DFT results

1. layered double perovskite Cs4CdSb2Cl12: r2SCAN+rVV10 volume 31.4 Å3/atom
2. La4Bi2O9 (#1): r2SCAN volume 19.9 Å3/atom